Computed values

| formula | symmetry | case | functional | remark | result |
|---|---|---|---|---|---|
| amorphous InGaZnO4 of low density (5.24 g/cm³) | - | H atom (neighbours Ga at 1.64 Å (which has 4 O), Zn at 1.78 Å (3 O); nearest O at 2.79 and 2.82 Å) at an O vacancy holding two H (charge +1; as one H on metal and a hydroxyl; the missing O was bonded to 1 In, 1 Ga and 1 Zn; nearest metals Ga at 1.7 Å, Zn at 2.0 Å, Zn at 2.9 Å, In at 3.0 Å and In at 3.6 Å) | LAK on r²SCAN geometries | not checked against measurements; a learned potential made the glass | one-third of the trace of the ¹H hyperfine tensor 8.5 MHz; ¹H A-tensor principal value (smallest by absolute value) 7.6 MHz; ¹H HFCC (intermediate-magnitude principal component) 8.1 MHz; largest-magnitude eigenvalue of the ¹H hyperfine matrix 9.8 MHz |
| titanium trialuminide | I4/mmm, No. 139 | fluorine in an interstitial position, ground-state configuration, F adjacent to 2 Al and 1 Ti, F2 gas as the F reservoir | r²SCAN | not checked against measurements | solution energy without ZPE correction -1.44 eV; ZPE-corrected solution energy -1.41 eV |
| Si2Cl6 on O-terminated TiN(111), with 1 ML O in the next-layer N sites and 1/3 of the O atoms capped by H | - | undissociated, 1.08 molecules/nm² | r²SCAN+rVV10 | an idealized termination | minimum nonbonded Cl(ads)···Ti(surf) distance 3.92 Å; largest Δr(Si–Si) upon adsorption 0.030 Å; largest Si-Cl bond length change upon adsorption 0.004 Å |
| bare Mo(110) surface | - | reaction Mo(NtBu)2(NMe2)2 → Mo(NtBu)(NMe2)2* + NtBu* (Mo(NtBu)2(NMe2)2 = bis(tert-butylimido)bis(dimethylamido)molybdenum) at a full inhibitor layer of ethanol (bound by EtOH → C2H5O* + ½ H2; 5.9 per nm²), less one molecule per cell,, supercell area 1.54 nm², p_gas = 10 Pa | transition-state theory on optB88-vdW//r²SCAN+rVV10 | not checked against measurements; a higher saddle may lie on the way; a lower path may exist; a product has no bond to the surface, and might desorb; from a constrained structure, not a true saddle; the product can fall back, so it assumes a further step that takes 1 s; the reference layer relaxed to a lower form; with estimated vibrations | common logarithm of the net per-site reaction rate in s⁻¹ at 150 °C, competition from other reactions ignored -44.7; common logarithm of the net per-site reaction rate in s⁻¹ at 250 °C, competition from other reactions ignored -39.9; common logarithm of the net per-site reaction rate in s⁻¹ at 350 °C, competition from other reactions ignored -36.6 |
| gas-phase reaction Al(N(CH3)2)(C2H5)2 → Al(N(CH3)2)(C2H5) + C2H5 | - | - | a collision-limit estimate on PBE0-D3(BJ) with Lindemann falloff | not checked against measurements | log k upper limit (base 10, k in s⁻¹) at 300 °C and 100 Pa N2 -8.1 |
| elemental silicon | Fd-3m, No. 227 | under uniaxial tension along [221], all other stress components relaxed | RPBE | - | true tensile stress σ at ε = 1% 1.62 GPa; true tensile stress σ at ε = 2.5% 3.97 GPa; true tensile stress σ at ε = 5% 7.57 GPa; true tensile stress σ at ε = 7.5% 10.8 GPa; true tensile stress σ at ε = 10% 13.5 GPa; true tensile stress σ at ε = 12.5% 15.7 GPa |
| H_i in a-In-Ga-Zn-O (In:Ga:Zn = 1:4:1) | - | defect charge -1, Ga–H bond of 1.55 Å, H to nearest O 2.64 Å | r²SCAN | a learned potential made the glass; this method's wavenumbers just missed their lab check | frequency of the highest harmonic H mode 1925 cm⁻¹; Bader charge of H -0.40 e |
| Y in place of Hf paired with a vacancy of O at the 180° domain wall on (100) in polar orthorhombic (Pca21) Hf0.5Zr0.5O2 | - | with the tetragonal pattern kept and the polar layers in register, cations ordered in planes that alternate along c, charge +1, defect at (0, 0, 0) and (0.25, -0.25, -0.25) of the non-polar parent's cell, 3-fold O site, one defect per 51 Å² of wall, wall moving with oxygen staying in its cation tetrahedron | LDA on r²SCAN+rVV10 geometries | not checked against measurements; depends on the cell's width | total barrier to moving the same area of domain wall with no defect present 0.293 eV |